| Crystal | Symmetry | Functional | Elastic shear modulus [GPa] | Young's modulus of elasticity [GPa] |
|---|---|---|---|---|
| BaTiW29Al4Ge2B32 | Cm | r²SCAN | 139 | 341 |
| Ti4Nb2WSb | I4/mmm | r²SCAN | 38 | 106 |